Computed values

formula & space group & functional & result \\
\hline
Zr8Pd3Ag & No. 123 & DFT-r2SCAN & width of hyperbolic range 0.00 eV; mean interband ε2 from 800 to 2500 nm 38 \\
BaMg2P2 & No. 70 & r2SCAN+rVV10 & electron density of states mass 0.41 m_e; effective density of conduction states at 300 K 6.6e+18 per cm³; distance to the next conduction band 0.89 eV; hole mass 0.57 m_e; hole density of states mass 1.1 m_e; effective density of valence states at 300 K 2.8e+19 per cm³ \\
Ba2LaAg5Se6 & C2/m & r2SCAN+rVV10 & band centre from the valence band top (filled shells, La 4f) -1.42 eV; electrons per atom (filled shells, Se 4p) 5.0; band centre from the valence band top (filled shells, Se 4p) -2.45 eV \\
Zr5NiPb3 & No. 193 & DFT-r2SCAN & calculated band gap with spin-orbit coupling 0.00 eV \\
LiNpZrSe4 & No. 74 & r2SCAN+rVV10 & calculated band gap 0.00 eV \\
AgCrF6 & No. 2 & r2SCAN+U shifted to the HSE06 gap & calculated onset above band gap 0.11 eV; onset of direct absorption at 10 per μm 2.73 eV; direct absorption at 589 nm 0.00 per μm; efficiency of an ideal solar cell 0.5 μm thick by direct absorption 10.6 % \\
Mo2Co3Ga & No. 194 & DFT-r2SCAN & plasma frequency 3.31 eV; rms Fermi velocity 2.60 ×10⁵ m/s; resistivity times mean free path 12.6 ×10⁻¹⁶ Ω m²; lowest plasma frequency 3.00 eV; highest plasma frequency 3.87 eV; resistivity times mean free path along best axis 9.20 ×10⁻¹⁶ Ω m² \\
La2Pt7Al12 & No. 174 & DFT-r2SCAN & mean Bader basin volume (La) 21.2 Å³; mean Bader basin volume (Pt) 33.5 Å³; mean Bader basin volume (Al) 7.1 Å³ \\
NiPt & P4/nmm & DFT-r2SCAN & elastic constant (C11) 385 GPa; elastic constant (C12) 154 GPa; elastic constant (C13) 203 GPa; elastic constant (C33) 275 GPa; elastic constant (C44) 122 GPa; elastic constant (C66) 90.6 GPa \\
Ti4SiPN2 & P-6m2 & DFT-r2SCAN & nearest neighbours (Ti–N) 2.10 Å; nearest neighbours (Ti–P) 2.48 Å; nearest neighbours (Ti–Si) 2.66 Å \\
KCaNb2O6F & No. 74 & r2SCAN + spin-orbit coupling & valence spin splitting 0.00 meV; valence spin splitting coefficient α 0.00 eV Å; conduction spin splitting 0.00 meV; conduction spin splitting coefficient α 0.00 eV Å \\
C2H8Br3CdN & No. 14 & r2SCAN+rVV10 & hole mass (along b) 2.9 m_e; hole mass (at 5° from c) 4.4 m_e; hole mass (at 5° from the normal to the bc plane) 27 m_e \\
AgReO2F4 & P-421m & r2SCAN+rVV10 & energy above hull 0.0 meV/atom; cohesive energy 4.48 eV/atom; density 5.73 g/cm³; formation energy with spin-orbit coupling -1.912 eV/atom \\
MgZn2-type W2Ni3Si & - & DFT-r2SCAN & states at Fermi level with spin-orbit coupling 0.63 per eV per atom; cohesive energy with spin-orbit coupling 5.88 eV/atom \\
LiEu2AlSi2 & Ibam & DFT-r2SCAN & net moment 2.34 μB per atom \\
Bi2AsS & No. 166 & r2SCAN+rVV10 & width of hyperbolic range 0.00 eV; mean interband ε2 from 800 to 2500 nm 37 \\
Ta5Mo4Zn & No. 123 & DFT-r2SCAN & field gradient Vzz (Zn) -0.73 ×10²¹ V/m²; field gradient's asymmetry (Zn) 0.00; quadrupole coupling size (Zn) 2.14 MHz; highest NQR line (Zn) 0.642 MHz \\
PtAl2 & Pnma & DFT-r2SCAN & electrons per atom (filled shells, Pt 5d) 9.0; band centre from the Fermi level (filled shells, Pt 5d) -4.89 eV; electrons per atom (filled shells, Al 3p) 2.1; band centre from the Fermi level (filled shells, Al 3p) -4.80 eV \\
CsTiSe2S & No. 2 & r2SCAN+rVV10 & electron mass (at 2° from a) 0.74 m_e; electron mass (at 20° from c) 5.6 m_e; electron mass (at 4° from the normal to the ac plane) 30 m_e \\
BaSr4Ir & No. 12 & DFT-r2SCAN & nearest neighbours (Ir–Ir) 2.58 Å; nearest neighbours (Sr–Ir) 2.90 Å; nearest neighbours (Ba–Sr) 4.27 Å \\
TlMnMoF6 & No. 163 & r2SCAN+U & other spins edge below the valence band top 1.63 eV; other spins edge above the conduction band bottom 0.31 eV \\
brownmillerite Sr2In2O5 & Ima2 & r2SCAN shifted to the HSE06 gap & refractive index at long wavelengths 1.91; electronic permittivity 3.64; refractive index at 589 nm 1.96; birefringence at long wavelengths 0.035; birefringence at 589 nm 0.042; onset of direct absorption at 1 per μm 3.38 eV \\
Pd12P5 & No. 87 & DFT-r2SCAN & electrons per atom (filled shells, Pd 4d) 9.1; band centre from the Fermi level (filled shells, Pd 4d) -3.56 eV; electrons per atom (filled shells, P 3p) 3.5; band centre from the Fermi level (filled shells, P 3p) -5.34 eV \\
Sc2TiSe4 & No. 12 & DFT-r2SCAN & nearest neighbours (Ti–Se) 2.64 Å; nearest neighbours (Sc–Se) 2.66 Å \\
MgSnMoO6 & No. 102 & DFT-r2SCAN & field gradient Vzz (Mo) -2.94 ×10²¹ V/m²; field gradient's asymmetry (Mo) 0.79; quadrupole coupling size (Mo) 1.56 MHz; highest NQR line (Mo) 0.428 MHz \\
LuBiO3 & No. 15 & DFT-r2SCAN & energy above hull 31 meV/atom; cohesive energy 5.57 eV/atom; density 9.26 g/cm³; formation energy with spin-orbit coupling -2.456 eV/atom \\
BaSb2Se4 & No. 63 & DFT-HSE06 & calculated least direct gap 0.41 eV; calculated band gap with spin-orbit coupling 0.27 eV; calculated least direct gap with spin-orbit coupling 0.27 eV \\
NaSb5O8 & No. 2 & DFT-r2SCAN & electron mass (at 15° from [110]) 0.93 m_e; electron mass (at 19° from [1−1−1]) 2.2 m_e; electron mass (at 8° from [01−1]) 7.0 m_e \\
BaAg7Zn5 & Imm2 & DFT-r2SCAN & plasma frequency 5.28 eV; rms Fermi velocity 7.60 ×10⁵ m/s; resistivity times mean free path 14.2 ×10⁻¹⁶ Ω m²; lowest plasma frequency 5.07 eV; highest plasma frequency 5.63 eV; resistivity times mean free path along best axis 12.6 ×10⁻¹⁶ Ω m² \\
HfTa2B6 & No. 191 & DFT-r2SCAN & volume 9.3 Å³ per atom \\
Ba3Pt8Cu & No. 160 & DFT-r2SCAN & plasma frequency 3.75 eV; rms Fermi velocity 4.11 ×10⁵ m/s; resistivity times mean free path 16.1 ×10⁻¹⁶ Ω m²; lowest plasma frequency 3.65 eV; highest plasma frequency 3.94 eV; resistivity times mean free path along best axis 13.7 ×10⁻¹⁶ Ω m² \\
LiMgPdSn-type MnFeCoGe & - & DFT-r2SCAN & mean Bader charge (Mn) 0.37 e; mean Bader charge (Fe) 0.16 e; mean Bader charge (Co) -0.16 e; mean Bader charge (Ge) -0.37 e \\